PBE0-D3(BJ) on r2SCAN+rVV10 geometries run on a-GeO2, reaction Ge-O + CH3OH → Ge-OCH3 + H-O of one molecule with one Ge-O bond, a single 1.77 Å bond, picked for its low product energy, between the attacked Ge (bound to 4 O) and the leaving O (bound to 2 Ge, bond angle 111°) (remark: a learned potential made the glass; the attacked bond doesn't fully break) finished: calculated supercell bandgap at the Γ point in the transition state = 5.79 eV, calculated Γ–Γ gap of the periodic cell in the product configuration = 5.17 eV
PBE0-D3(BJ) on r2SCAN+rVV10 geometries run on porous carbon-doped oxide (SiCOH) with a methyl-to-silicon ratio of 2:3 (Si27C18O45H54 supercell), reaction Si-CH3 + H2S → Si-SH + CH4 of one molecule with one Si-CH3 bond, for one 1.84 Å Si–C bond selected for low transition-state energy, attacked Si coordinated by 3 O and 1 C, leaving C by 3 H and 1 Si, at 111°, 111° and 111° to the breaking bond (remark: the glass is a bond-switching model) finished: calculated supercell bandgap at the Γ point prior to insertion of the molecule = 7.77 eV, calculated HOMO–LUMO gap of the reactant-complex cell at Γ = 6.34 eV, calculated supercell bandgap at the Γ point in the transition state = 5.60 eV, calculated Γ–Γ gap of the periodic cell in the product configuration = 6.56 eV
PBE0-D3(BJ) on r2SCAN+rVV10 geometries run on a-Ta3N5, reaction Ta-N + HBr → Ta-Br + H-N of one molecule with one Ta-N bond, one site chosen for a low-lying TS, d(Ta–N) = 1.93 Å, ∠Ta–N–Ta = 145°, 6 N on the attacked Ta, 2 Ta on the leaving N (remark: a learned potential made the glass) finished: calculated supercell bandgap at the Γ point prior to insertion of the molecule = 3.08 eV
r2SCAN+rVV10 run on amorphous SnO2, reaction Sn-O + H2O → Sn-OH + H-O of one molecule with one Sn-O bond, at one 2.05 Å bond picked for a low transition state, with the attacked Sn bonded to 5 O, and the leaving O to 3 Sn at angles of 106° and 126° to the bond (remark: a learned potential made the glass; the attacked bond doesn't fully break) finished: calculated supercell bandgap at the Γ point in the transition state = 1.35 eV, calculated Γ–Γ gap of the periodic cell in the product configuration = 1.26 eV
PBE0-D3(BJ) on r2SCAN+rVV10 geometries run on a-Zr2Al2O7, reaction Al-O + HCl → Al-Cl + H-O of one molecule with one Al-O bond, at a representative 1.83 Å Al–O bond, attacked Al coordinated by 4 O, leaving O by 3 Al and 1 Zr at 92°, 101° and 110° to the bond (remark: a learned potential made the glass) finished: calculated supercell bandgap at the Γ point prior to insertion of the molecule = 5.81 eV
PBE0-D3(BJ) on r2SCAN+rVV10 geometries run on a-La2Si2O7, reaction La-O + HCl → La-Cl + H-O of one molecule with one La-O bond, one representative bond of length 2.46 Å between the attacked La (bound to 6 O) and the departing O (bound to 1 Si and 2 La, at 120° and 132° to the bond) (remark: a learned potential made the glass) finished: calculated supercell bandgap at the Γ point prior to insertion of the molecule = 6.68 eV
PBE0-D3(BJ) on r2SCAN+rVV10 geometries run on a-Hf2Si2O5N2, reaction Hf-O + NH3 → Hf-NH2 + H-O of one molecule with one Hf-O bond, at one 1.89 Å bond picked as typical, with the attacked Hf bonded to 3 O and 2 N, and the leaving O to 1 Si and 1 Hf at an angle of 157° to the bond (remark: a learned potential made the glass; the attacked bond doesn't fully break) finished: calculated supercell bandgap at the Γ point in the transition state = 4.54 eV, calculated Γ–Γ gap of the periodic cell in the product configuration = 4.69 eV
PBE0-D3(BJ) on r2SCAN+rVV10 geometries run on a-LaAlO3, reaction Al-O + NH3 → Al-NH2 + H-O of one molecule with one Al-O bond, local environment of one typical 1.79 Å bond: 4 O around the attacked Al, 2 Al and 1 La around the leaving O, whose remaining bonds make 93° and 126° with that bond (remark: a learned potential made the glass) finished: calculated supercell bandgap at the Γ point prior to insertion of the molecule = 6.00 eV, calculated HOMO–LUMO gap of the reactant-complex cell at Γ = 6.08 eV